Calculations on HfCuSi2 in P4/nmm (-1.2% biaxial strain in the (001) plane) with PBEsol yield a lowest optical phonon at the zone centre (negative if imaginary) of 109.6 cm⁻¹.
Calculations on Ga3Ge3S2Sb3Se in P31m, no. 157 (uniaxial strain ∥ [11-20]: +1%) with MACE-MPA-0+D3(BJ) (machine-learned potential) yield a lowest optical phonon at the zone centre (negative if imaginary) of 32.52 cm⁻¹.
Calculations on GaSbSn in P-3m1, no. 164 (uniaxial strain ∥ [1-100]: -3%) with MACE-MPA-0 (machine-learned potential) yield a lowest optical phonon at the zone centre (negative if imaginary) of 11.48 cm⁻¹.
With PBEsol, we obtain for Pt2Ta5Zr in P-4m2, no. 115 a lowest optical phonon at the zone centre (negative if imaginary) of 76.54 cm⁻¹, a resistivity from phonons at 300 K (in the basal plane) of 123.7 μΩ cm, a resistivity from phonons at 300 K (along c) of 83.70 μΩ cm, an electron-phonon coupling constant λ of 0.671 and an electrons' mean free path at 300 K of 3.231 nm.
With PBEsol, we obtain for LiNaO4SiSr in I-4, no. 82 ((001) plane strained biaxially by -1%) a lowest optical phonon at the zone centre (negative if imaginary) of 142.7 cm⁻¹, a mean electronic relative permittivity of 3.027, a long-wavelength refractive index (mean over directions) of 1.740 and a birefringence (extraordinary less ordinary index) of 0.025.
With PBEsol, we obtain for Ni2Co3Pd in P-6m2 (-0.5% biaxial strain in the (11-20) plane) a lowest optical phonon at the zone centre (negative if imaginary) of 73.27 cm⁻¹.
With HSE12s, we obtain for Ni2B (dinickel boride) in I4/mcm, no. 140 (pressurized to 8 GPa) a lowest optical phonon at the zone centre (negative if imaginary) of 136.6 cm⁻¹.
With PET-OMAD-S (machine-learned potential), we obtain for LaYSc2Au4Al4 in C2/m a lowest optical phonon at the zone centre (negative if imaginary) of 50.27 cm⁻¹.